Computed values

[r2SCAN+D3(BJ)] ordered Ga₀.₅Al₀.₂₅In₀.₂₅Te₀.₁₂₅Se₀.₃₇₅S₀.₅ (space group Cm) (remark: doubtful: it includes the strain energy of another functional's geometry): Ga₂AlInSe₂S₂–Ga₂AlInTe₂S₂ mixing energy (P3m1 endmembers as reference) = 3.064 meV/atom